## Si-site C complexed with H in the vicinity of the Si(001)–HfO₂ interface, 3.2 Å deep in Si, interface 1, top HfO₂/Si(001) interface
HSE06 results
remark: one site in one model; shallow levels aren't counted; the passivant doesn't stay bonded at the defect; its depth differs with its charge
thermodynamically stable charge state with the Fermi level at the Si valence band maximum: 1 e
equilibrium charge state at EF = EC in Si: -1 e

## O vacancy with extra N near the Si(001)/SiO₂ interface, model 2, 0.8 Å deep in Si, measured from interface 1
r²SCAN results
remark: one site in one model; shallow levels aren't counted; includes a wider rearrangement of the stack; its depth differs with its charge
thermodynamically stable charge state with the Fermi level at the Si valence band maximum: 1 e
equilibrium charge state at EF = EC in Si: 0.00 e

## near-interface Si vacancy in Si₄O₅N₂/Si(001), site with 4 bonded Si neighbours, 2.1 Å into Si from interface 1
HSE06 results
remark: one site in one model; shallow levels aren't counted; a nearby site is lower; a lower state of another sort isn't counted; a broken-symmetry spin state
thermodynamically stable charge state with the Fermi level at the Si valence band maximum: 1 e
equilibrium charge state at EF = EC in Si: -1 e

## O vacancy near the interface of HfO2/SiO2 on Si(001) (model 2), interface 3 (2nd SiO₂/HfO₂) + 3.7 Å into a-HfO₂, site with 3 bonded Hf
TASK results
remark: one site in one model; shallow levels aren't counted; a lower structure may be missing
thermodynamically stable charge state with the Fermi level at the Si valence band maximum: 2 e
equilibrium charge state at EF = EC in Si: 0.00 e

## N-vacancy defect near the interface between Si₂N₂O and Si(001), 0.2 Å deep in Si, measured from interface 1
r²SCAN results
remark: one site in one model; shallow levels aren't counted; the defect moves or rebonds away from this site
thermodynamically stable charge state with the Fermi level at the Si valence band maximum: 1 e
equilibrium charge state at EF = EC in Si: -1 e